Simulation summary

We ran TASK on r²SCAN geometries on InGaZnO4 (space group R3m) with 4% Ta substitution on the Ga sublattice (4.9×10²⁰ cm⁻³) (crystal with separate Ga and Zn layers, neutral dopants in a periodic supercell, undoped r2SCAN lattice parameters, without SOC) (remark: not checked against measurements) and found that its ε̄ − EV of the second-lowest Ta d level in the conduction band is 4.86 eV, its second-lowest Ta d conduction-band level bottom above the VBM is 4.73 eV, its upper edge of the second-lowest Ta d resonance in the conduction band relative to the VBM is 4.96 eV, its filling of the second-lowest tantalum d level in the conduction band is 0.0 % and its Ta projection of the second-lowest Ta d-like band in the CB is 48 %.